- Si (Fd-3m), interstitial Mo at the 30° Shockley partial, Burgers vector 1/6⟨112⟩, line along ⟨110⟩, glide plane (111), core structure: glide set, with its core atoms paired along the line, one defect per 15.4 Å of line: r²SCAN (remark: this method missed its lab check) binding energy to the dislocation (positive = attractive) at a Fermi level 0.14 eV above the VBM 0.10 eV, binding energy to the dislocation (positive = attractive) at a Fermi level 0.73 eV above the VBM 0.09 eV